- 4H-SiC, v<sub>C</sub>-Ge<sub>Si</sub> complex, 4H polytype, charge +1, spin 1/2, on the hexagonal site of Si and the quasi-cubic site of C, about Cs symmetry, nucleus: C with 4 Si at 1.86 to 1.89 Å, 1.86 Å from the atom with the most spin, mean of 2 alike: hybrid DFT (HSE06) isotropic ¹³C hyperfine coupling a 15.1 MHz, axial ¹³C hyperfine coupling b (A∥ = a + 2b) 2.52 MHz, net spin on the atom (in its Voronoi cell) 0.027 electrons, net s spin on the atom (in its PAW sphere) 0.002 electrons, net p spin on the atom (in its PAW sphere) 0.011 electrons